Calculated properties

GFN1-xTB (tight binding) predicts that HfO8Ti3 (space group Immm, #71) (remark: doubtful) has an electron band mass of 1.95 m_e.

PBEsol predicts that B1 CGe has a density of states N(E) averaged over approximately EF ± 0.2 eV of 0.421 states/eV per atom, an average Fermi velocity of 6.986 10⁵ m/s and an energy difference ΔE with respect to the P3m1 phase of 783.3 meV/atom.

HSE06@PBE predicts that a sheet of LaOBiS2 (-0.8% biaxial strain in its plane) has a computed direct band gap of 1.294 eV.

PET-OMat-S (machine-learned potential) gives IrCo2NiAl4 (space group P4/mmm) an elastic stiffness c44 of 124.2 GPa, a Poisson's ratio (Hill) of 0.275, a longitudinal sound speed in the polycrystalline material of 6.168 km/s, a shear sound speed (polycrystalline) of 3.436 km/s and a θD from elastic constants of 493.6 K.

MACE-MPA-0 (machine-learned potential) predicts that DyGaO3 (space group R3c, #161) has a V/N of 11.7 Å³/atom.

SevenNet-l3i5 (machine-learned potential) predicts that Fe3NiSb4 (space group P2/m, #10) has a V/N of 17.1 Å³/atom.

r2SCAN gives Al3CuNiRh (space group Cmcm, #63) a V/N of 12.9 Å³/atom.

PBE predicts that FeSTe (space group Pmn21, #31) (shear strain of +2.25% between the [001] and [100] directions) has a min. optical phonon freq. at Γ (imag. as negative) of 122.9 cm-1.